Simulation summary

Compound	Space group	Case	Method	Remark	Isotropic hyperfine coupling constant of ¹⁸¹Ta [MHz]
HfZrO4	Pc	Ta on Hf's site next to interstitial O, polar orthorhombic phase, Hf and Zr in alternate (001) planes, charge -2, spin 1/2, about C1 symmetry, nucleus: Ta with 8 O at 2.00 to 2.65 Å, part of the defect and with the most spin	PBEsol on HSE06 geometries	transition-metal guests' couplings missed their lab check; much of the isotropic part may be the PAW potential's error; the PAW potential made test molecules' isotropic parts too large; the orbital term is left out, and may be large; the isotropic part lacks core polarization	-193